First-principles data

Crystal  Symmetry  System  Theory  Remark  Axial component of the ⁴⁷Ti hyperfine tensor, (A∥ − a$_{iso}$)/2 [MHz]
wurtzite aluminum nitride  P6$_3$mc  Ga-for-Al substitution neighboring a Ti-for-Al substitution (Ga$_\text{Al}$–Ti$_\text{Al}$), charge 0, spin 1/2, about C1 symmetry, nucleus: Ti with 4 N at 1.96 to 2.05 Å, part of the defect and with the most spin  PBEsol on HSE06 geometries  transition-metal guests' couplings missed their lab check; the orbital term is left out, and may be large  12.7
MgO  Fm-3m  Na on Mg's site next to Ti on Mg's site, charge 0, spin 1/2, about Cs symmetry, nucleus: Ti with 6 O at 1.98 to 2.12 Å, part of the defect and with the most spin  r2SCAN on HSE06 geometries  transition-metal guests' couplings missed their lab check; the orbital term is left out, and may be large; in a test radical the isotropic part was over 25% off the all-electron value  16.3